MACE-MPA-0 (machine-learned potential) run on orthorhombic TiNbAl (Imm2) finished: compression modulus = 143 GPa
HSE06 run on MgSe2 (Pnnm) finished: volume = 23 Å³/atom
PET-OMat-S (machine-learned potential) run on orthorhombic Ga5NAs4 (Imm2) finished: ΔE_f = -0.2 eV/atom
LDA run on L12 Cu3Al finished: DOS within ~0.2 eV of E_F = 0.288 states/eV per atom, average Fermi velocity = 10.75 10⁵ m/s, energy relative to the Fm-3m phase = -15.19 meV/atom